First-principles data

Hf2Zr4Ga3N3 (space group P1) | GAM | N(E) within ~0.4 eV of E_F 0.367 states/eV per atom | energy of mixing ΔE_mix (reference states: Hf2GaN and Zr2GaN, both in space group R3m) -0.988 meV per atom
Zn2LaS3 (space group P-3m1) | PET-OMat-S (machine-learned potential) (remark: doubtful: it relaxed to a cell whose proportions differ from the given one's by over 8%) | wavenumber of the lowest-lying optical phonon at the Brillouin zone centre (negative if imaginary) -39.76 cm^-1
ordered Cd0.5Mg0.5S0.25Te0.5Se0.25 (space group Amm2) | DFT-PBEsol | aggregate compressional wave velocity V_P 3.746 km s⁻¹ | speed of sound (shear waves, polycrystal) 1.762 km s⁻¹ | Debye characteristic temperature from elastic data 191.6 K
IF (space group Cmcm) | r2SCAN+D3(BJ) (remark: doubtful) | lattice parameter a 7.349 Å | b lattice parameter 4.198 Å | mass density 4.197 g/cc
Ca2VI6 (space group P-31m) | r2SCAN+D3(BJ) | maximum zone-centre phonon frequency ω_max of the modelled cell 211.9 cm^-1 | largest single-site spin moment (m_max) 2.803 μ_B
ordered In0.5Ga0.5As0.75Sb0.25 (space group Cmm2) | rVV10 (remark: doubtful: it includes the strain energy of another functional's geometry) | formation energy -0.17 eV/atom
Cs2WO2S2 (space group C2/c) | DFT-PBEsol | static dielectric constant 6.3
hawleyite (CdS), [111] axis strained uniaxially by +0.8% | Stillinger-Weber (force field) | E(ε) − E(0) 0.548 meV per atom | longitudinal stress in uniaxial tension (+) or compression (−) 0.885 GPa
CoGe4 (space group Ccce) | TM | computed E_gap 0.00 eV
Cd3Ga3Sb3SeS2 (space group Cm) | DFT-HSE06 | formation energy -0.50 eV/atom
IrIn6 (space group P4/mmm), -3% equibiaxial strain in (001) | DFT-r2SCAN (remark: without LO-TO splitting) | top zone-centre optical mode 168 cm^-1
NaPt2Se3 (space group R-3m) | EV93 | computed E_gap 0.92 eV